We ran r2SCAN meta-GGA on the In_{Si}–Au_{Si} center in diamond cubic elemental silicon (net spin 1 μB at charge +1 and 2 μB at charge 0) (remark: the spin is unsure; depends on the cell's size; such values missed their lab check) and found that its E_rel (q = +1, from the q = 0 geometry) is 0.02 eV, its Huang–Rhys factor S for relaxation in charge state +1 from the geometry of charge state 0 is 1.5, its effective vibrational energy ħΩ of the charge +1 state along the +1/0 configuration coordinate is 15 meV, its E_rel (q = 0, from the q = +1 geometry) is 0.03 eV, its Huang–Rhys factor S for relaxation in charge state 0 from the geometry of charge state +1 is 1.8 and its effective vibrational energy ħΩ of the charge 0 state along the +1/0 configuration coordinate is 17 meV.
When an isolated Cu adatom on a pseudomorphic W monolayer on Ta(110) is calculated with transition-state theory on r2SCAN+rVV10 (remark: not checked against measurements; the added element's arrangement is assumed), the hop frequency per pathway in the easiest direction at 25 °C is 2.1e+06 s⁻¹, the hop frequency per pathway in the easiest direction at 100 °C is 3.3e+07 s⁻¹, the hop frequency per pathway in the easiest direction at 250 °C is 7.5e+08 s⁻¹ and the hop frequency per pathway in the easiest direction at 400 °C is 4.2e+09 s⁻¹.
When the reaction HfCp(NMe2)3 → Hf(C5H5)(NMe2)2* + NMe2* (HfCp(NMe2)3 = (cyclopentadienyl)tris(dimethylamido)hafnium) at a full inhibitor layer of hexafluoroacetylacetone (enol) (bound by Hhfac → C5HO2F6* + ½ H2; 2.7 per nm²) on bare copper(111) (1.48 nm² cell, gas at 10 Pa) is calculated with transition-state theory on rev-vdW-DF2//r2SCAN+rVV10 (remark: not checked against measurements; from a constrained structure, not a true saddle; the inhibitors move aside, over an unknown barrier; with estimated vibrations), the log10 of the rate constant from the adsorbed state in s⁻¹ at 250 °C is -18.0.
We ran RPBE//rev-vdW-DF2 on the conversion of Al(N(CH3)2)I(ad) to AlI(ad) + N(CH3)2(ad) on the mixed Al/Sc termination of Al3Sc(111) and found that its activation energy from the adsorbed reactant is 0.56 eV.